DFT results

At the r2SCAN level, an O atom (bonded to 1 In, 1 Ga and 1 Zn; 2.94 Å from the defect) at an O vacancy (charge +2; the missing O was bonded to 1 In and 2 Ga; nearest metals Ga at 1.9 Å, Ga at 2.0 Å, In at 2.6 Å, In at 3.0 Å and Zn at 3.5 Å) in low-density amorphous structure of InGaZnO4 at 5.24 grams per cubic centimetre (remark: not checked against measurements; a learned potential made the glass; without the cell's charged background, about 0.2 eV higher per unit of positive charge; with the core hole its sign may differ) shows an initial-state O 1s binding-energy shift (relative to its element's mean in the defect-free film) of 0.26 eV and an initial-state O 1s binding-energy shift (relative to the same atom without the defect) of 0.03 eV.
According to r2SCAN, an O atom (bonded to 3 Ga; 2.79 Å from the defect) (the lower in shift of 2 such) at interstitial H (charge -1; as H on metal; nearest metals Ga at 1.5 Å, Ga at 2.3 Å, Ga at 3.0 Å, Ga at 3.4 Å and Ga at 3.5 Å) in amorphous Ga2O3 (remark: not checked against measurements; a learned potential made the glass; usually not the lowest form at this charge; includes a lasting rearrangement of the glass; without the cell's charged background, about 0.2 eV higher per unit of positive charge; with the core hole its sign may differ) has an initial-state O 1s binding-energy shift (relative to its element's mean in the defect-free film) of -0.20 eV and an initial-state O 1s binding-energy shift (relative to the same atom without the defect) of -0.04 eV.